Simulation summary

r2SCAN+rVV10 gives H2 adsorbed on amorphous Si3N4 with 4.3 NH2 and 4.3 NH per nm², carrying the product of Mo(MeCp)(CO)2(NO) → Mo(MeCp)(CO)(NO)* + CO (1.16 nm² cell) (remark: one patch of a glass that a learned potential made; the reference surface relaxed to a lower form; the slab has a lower form) a shortest distance from the molecule's H to the surface's N of 2.69 Å and a net Bader charge of the adsorbed molecule of -0.01 e.